DFT results

[DFT (LDA)] RbHgBiBrCl5 (P1) (remark: doubtful: it includes the strain energy of another functional's geometry): enthalpy of mixing ΔH_mix from the P312 end members RbHgBiBr6 and RbHgBiCl6 = 4.818 meV per atom